Computed values

We ran r2SCAN on Cu13 Ni3 [Amm2, No. 38] and found that its energy relative to competing phases is 29 meV/atom and its electronic DOS g(EF) is 0.40 per eV per atom.

We ran r2SCAN on Bi5 Ir2 O12 [C2/m, No. 12] (remark: with spin-orbit coupling) and found that its energy relative to competing phases is 55 meV/atom.